Simulation summary

At the binary-encounter-Bethe (BEB) theory on Hartree-Fock orbitals with an ωB97M-V threshold level, gaseous Ni(CO)3(CNMe) (name: tricarbonyl(methyl isocyanide)nickel) (remark: not checked against measurements; its ionization threshold is unsure) shows an electron-impact ionization rate constant (Maxwellian EEDF, T_e = 2 eV) of 4.8e-16 m³/s, an electron-impact ionization rate constant (Maxwellian EEDF, T_e = 3 eV) of 2.8e-15 m³/s and an electron-impact ionization rate constant (Maxwellian EEDF, T_e = 5 eV) of 1.6e-14 m³/s.

At the binary-encounter-Bethe (BEB) theory on G0W0 levels//ωB97X-D3(BJ) level, gaseous MnI(CO)5 (name: pentacarbonyliodomanganese) (remark: not checked against measurements) shows an electron-impact ionization rate constant (Maxwellian EEDF, T_e = 2 eV) of 9.3e-16 m³/s, an electron-impact ionization rate constant (Maxwellian EEDF, T_e = 3 eV) of 5.9e-15 m³/s, an electron-impact ionization rate constant (Maxwellian EEDF, T_e = 5 eV) of 3.2e-14 m³/s and an electron-impact ionization rate constant (Maxwellian EEDF, T_e = 10 eV) of 1.6e-13 m³/s.

According to binary-encounter-Bethe (BEB) theory on G0W0 levels//ωB97X-D3(BJ), gaseous Rh(acac)2 (name: bis(acetylacetonato)rhodium) (remark: not checked against measurements) has an electron-impact ionization rate constant (Maxwellian EEDF, T_e = 2 eV) of 1.4e-15 m³/s, an electron-impact ionization rate constant (Maxwellian EEDF, T_e = 3 eV) of 9.7e-15 m³/s, an electron-impact ionization rate constant (Maxwellian EEDF, T_e = 5 eV) of 5.6e-14 m³/s and an electron-impact ionization rate constant (Maxwellian EEDF, T_e = 10 eV) of 2.7e-13 m³/s.

According to binary-encounter-Bethe (BEB) theory on G0W0 levels//ωB97X-D3(BJ), gaseous CoH2F (name: fluorodihydridocobalt) (remark: not checked against measurements; a ground state's spin is unsure; a species has a lower, rearranged form) has an electron-impact ionization rate constant (Maxwellian EEDF, T_e = 2 eV) of 9.7e-17 m³/s, an electron-impact ionization rate constant (Maxwellian EEDF, T_e = 3 eV) of 9.1e-16 m³/s, an electron-impact ionization rate constant (Maxwellian EEDF, T_e = 5 eV) of 6.5e-15 m³/s and an electron-impact ionization rate constant (Maxwellian EEDF, T_e = 10 eV) of 3.6e-14 m³/s.

According to binary-encounter-Bethe (BEB) theory on G0W0 levels//ωB97X-D3(BJ), gaseous Co(acac)2 (name: bis(acetylacetonato)cobalt) (remark: not checked against measurements) has an electron-impact ionization rate constant (Maxwellian EEDF, T_e = 2 eV) of 9.1e-16 m³/s, an electron-impact ionization rate constant (Maxwellian EEDF, T_e = 3 eV) of 6.7e-15 m³/s, an electron-impact ionization rate constant (Maxwellian EEDF, T_e = 5 eV) of 4.2e-14 m³/s and an electron-impact ionization rate constant (Maxwellian EEDF, T_e = 10 eV) of 2.2e-13 m³/s.

At the binary-encounter-Bethe (BEB) theory on G0W0 levels//ωB97X-D3(BJ) level, gaseous Hf(CF3)(OMe)3 (name: trimethoxo(trifluoromethyl)hafnium) (remark: not checked against measurements) shows an electron-impact ionization rate constant (Maxwellian EEDF, T_e = 2 eV) of 3.2e-16 m³/s, an electron-impact ionization rate constant (Maxwellian EEDF, T_e = 3 eV) of 3.1e-15 m³/s, an electron-impact ionization rate constant (Maxwellian EEDF, T_e = 5 eV) of 2.3e-14 m³/s and an electron-impact ionization rate constant (Maxwellian EEDF, T_e = 10 eV) of 1.4e-13 m³/s.

At the binary-encounter-Bethe (BEB) theory on G0W0 levels//ωB97X-D3(BJ) level, gaseous SiCpMe (name: (cyclopentadienyl)(methyl)silicon) (remark: not checked against measurements) shows an electron-impact ionization rate constant (Maxwellian EEDF, T_e = 2 eV) of 1.1e-15 m³/s, an electron-impact ionization rate constant (Maxwellian EEDF, T_e = 3 eV) of 6.7e-15 m³/s, an electron-impact ionization rate constant (Maxwellian EEDF, T_e = 5 eV) of 3.5e-14 m³/s and an electron-impact ionization rate constant (Maxwellian EEDF, T_e = 10 eV) of 1.6e-13 m³/s.

According to binary-encounter-Bethe (BEB) theory on G0W0 levels//ωB97X-D3(BJ), gaseous InMe(NEtMe) (name: (ethylmethylamido)(methyl)indium) (remark: not checked against measurements) has an electron-impact ionization rate constant (Maxwellian EEDF, T_e = 2 eV) of 1.1e-15 m³/s, an electron-impact ionization rate constant (Maxwellian EEDF, T_e = 3 eV) of 6.4e-15 m³/s, an electron-impact ionization rate constant (Maxwellian EEDF, T_e = 5 eV) of 3.3e-14 m³/s and an electron-impact ionization rate constant (Maxwellian EEDF, T_e = 10 eV) of 1.5e-13 m³/s.

According to binary-encounter-Bethe (BEB) theory on G0W0 levels//ωB97X-D3(BJ), gaseous Ta(SiH3)F4 (name: tetrafluoro(silyl)tantalum) (remark: not checked against measurements) has an electron-impact ionization rate constant (Maxwellian EEDF, T_e = 2 eV) of 1.4e-16 m³/s, an electron-impact ionization rate constant (Maxwellian EEDF, T_e = 3 eV) of 1.5e-15 m³/s, an electron-impact ionization rate constant (Maxwellian EEDF, T_e = 5 eV) of 1.2e-14 m³/s and an electron-impact ionization rate constant (Maxwellian EEDF, T_e = 10 eV) of 7.3e-14 m³/s.

According to binary-encounter-Bethe (BEB) theory on G0W0 levels//ωB97X-D3(BJ), gaseous TaOCl3 (name: trichlorooxotantalum) (remark: not checked against measurements) has an electron-impact ionization rate constant (Maxwellian EEDF, T_e = 2 eV) of 1.8e-16 m³/s, an electron-impact ionization rate constant (Maxwellian EEDF, T_e = 3 eV) of 2.1e-15 m³/s, an electron-impact ionization rate constant (Maxwellian EEDF, T_e = 5 eV) of 1.7e-14 m³/s and an electron-impact ionization rate constant (Maxwellian EEDF, T_e = 10 eV) of 9.8e-14 m³/s.

At the binary-encounter-Bethe (BEB) theory on G0W0 levels//ωB97X-D3(BJ) level, gaseous AuMe (name: methylgold) (remark: not checked against measurements) shows an electron-impact ionization rate constant (Maxwellian EEDF, T_e = 2 eV) of 3.9e-16 m³/s, an electron-impact ionization rate constant (Maxwellian EEDF, T_e = 3 eV) of 2.9e-15 m³/s, an electron-impact ionization rate constant (Maxwellian EEDF, T_e = 5 eV) of 1.7e-14 m³/s and an electron-impact ionization rate constant (Maxwellian EEDF, T_e = 10 eV) of 8.1e-14 m³/s.

According to binary-encounter-Bethe (BEB) theory on G0W0 levels//ωB97X-D3(BJ), gaseous HfCl(NMe2) (name: chloro(dimethylamido)hafnium) (remark: not checked against measurements; the spin-orbit correction may lower a closed shell slightly too much) has an electron-impact ionization rate constant (Maxwellian EEDF, T_e = 2 eV) of 1.9e-15 m³/s, an electron-impact ionization rate constant (Maxwellian EEDF, T_e = 3 eV) of 9e-15 m³/s, an electron-impact ionization rate constant (Maxwellian EEDF, T_e = 5 eV) of 3.9e-14 m³/s and an electron-impact ionization rate constant (Maxwellian EEDF, T_e = 10 eV) of 1.5e-13 m³/s.

At the binary-encounter-Bethe (BEB) theory on G0W0 levels//ωB97X-D3(BJ) level, gaseous CFCl3 (name: trichlorofluoromethane) (remark: not checked against measurements) shows an electron-impact ionization rate constant (Maxwellian EEDF, T_e = 2 eV) of 1.5e-16 m³/s, an electron-impact ionization rate constant (Maxwellian EEDF, T_e = 3 eV) of 1.6e-15 m³/s, an electron-impact ionization rate constant (Maxwellian EEDF, T_e = 5 eV) of 1.3e-14 m³/s and an electron-impact ionization rate constant (Maxwellian EEDF, T_e = 10 eV) of 7.6e-14 m³/s.

At the binary-encounter-Bethe (BEB) theory on G0W0 levels//ωB97X-D3(BJ) level, gaseous SiMe3(NMe2) (name: (dimethylamino)trimethylsilane (DMATMS)) (remark: not checked against measurements) shows an electron-impact ionization rate constant (Maxwellian EEDF, T_e = 2 eV) of 5.5e-16 m³/s, an electron-impact ionization rate constant (Maxwellian EEDF, T_e = 3 eV) of 4.3e-15 m³/s, an electron-impact ionization rate constant (Maxwellian EEDF, T_e = 5 eV) of 2.9e-14 m³/s and an electron-impact ionization rate constant (Maxwellian EEDF, T_e = 10 eV) of 1.5e-13 m³/s.

At the binary-encounter-Bethe (BEB) theory on G0W0 levels//ωB97X-D3(BJ) level, gaseous ScI2 (name: scandium diiodide) (remark: not checked against measurements) shows an electron-impact ionization rate constant (Maxwellian EEDF, T_e = 2 eV) of 1.1e-15 m³/s, an electron-impact ionization rate constant (Maxwellian EEDF, T_e = 3 eV) of 7.5e-15 m³/s, an electron-impact ionization rate constant (Maxwellian EEDF, T_e = 5 eV) of 3.9e-14 m³/s and an electron-impact ionization rate constant (Maxwellian EEDF, T_e = 10 eV) of 1.5e-13 m³/s.

At the binary-encounter-Bethe (BEB) theory on G0W0 levels//ωB97X-D3(BJ) level, gaseous HfOI (name: iodooxohafnium) (remark: not checked against measurements) shows an electron-impact ionization rate constant (Maxwellian EEDF, T_e = 2 eV) of 8.3e-16 m³/s, an electron-impact ionization rate constant (Maxwellian EEDF, T_e = 3 eV) of 5.2e-15 m³/s, an electron-impact ionization rate constant (Maxwellian EEDF, T_e = 5 eV) of 2.7e-14 m³/s and an electron-impact ionization rate constant (Maxwellian EEDF, T_e = 10 eV) of 1.1e-13 m³/s.